the reaction Si(CH3)2(N(C(CH3)(NCH3))(CH3))* → Me-amd* + Si(CH3)2* on Ir(111) (Me-amd: N,N'-dimethylacetamidinate) was studied in rev-vdW-DF2 (remark: not checked against measurements), where its reaction energy for separately adsorbed reactants and products equals -0.42 eV.